First-principles data

| compound | space group | case | functional | formation energy [eV per atom] | expt. |
|---|---|---|---|---|---|
| Pr3Rh2Ge3 | Cmcm | no spin | DFT (r2SCAN) | -0.92 | - |
| LiCdFeF6 | P-31c | - | r²SCANh | -2.79 | - |
| In2SiS3 | P-1 | - | hybrid DFT (HSE06) | -0.54 | - |
| Ni3Pd5 | P4/mmm | - | DFT (r2SCAN) | 0.00 | - |
| ZrNiP2 | P4/nmm | - | DFT (r2SCAN) | -1.03 | - |
| TlPaO3 | Fd-3m | - | DFT (r2SCAN) | -2.92 | - |
| CdI2-type silicon disulfide | - | - | r²SCAN+rVV10 | -0.66 | SiS2 (Ibam): formation enthalpy -250.6 kJ/mol (298 K) |
| Fe2Co2Al | R-3m | - | DFT (r2SCAN) | -0.28 | - |
| BaSr5O6 | C2/m | - | DFT (r2SCAN) | -2.92 | - |
| Ce2AlVO6 | P21/c | - | r²SCAN+U | -3.46 | - |
| Sc2CoZn | P4/mmm | - | DFT (r2SCAN) | -0.38 | - |
| Li2SO4·H2O | P21 | - | r²SCAN+rVV10 | -1.78 | formation enthalpy -1730 kJ/mol for Li2SO4(H2O) (monoclinic, 298 K) |
| SrLaZnRuO6 | Pc | - | hybrid DFT (HSE06) | -2.21 | - |
| Ba4Ti3O10 | I4/mmm | - | r²SCAN+rVV10 | -3.43 | - |
| Rb2WS4 (rubidium tetrathiotungstate) | Pnma | - | r²SCAN+rVV10 | -1.17 | - |
| YCu2O4 | C2/c | - | r²SCAN+U | -1.93 | - |
| Tm6Ni2Hg | Immm | - | DFT (r2SCAN) | -0.39 | - |
| ZrFe4Al8 | I4/mmm | - | DFT (r2SCAN) | -0.38 | - |
| Y2ScN3 | P-3m1 | - | DFT (r2SCAN) | -1.98 | - |
| Ca2GaGeN | P21/m | - | DFT (r2SCAN) | -0.85 | - |
| HfZr5N6 | P63/mcm | - | DFT (r2SCAN) | -1.96 | - |
| Pt2In3 | P-3m1 | - | DFT (r2SCAN) | -0.60 | - |
| Tl2ThTe3 | C2/m | - | r²SCAN+rVV10 | -0.93 | - |
| CsClO3 (cesium chlorate) | R3m | - | DFT (r2SCAN) | -0.83 | formation enthalpy -98.4 kcal/mol, or -0.853 eV/atom (298 K) |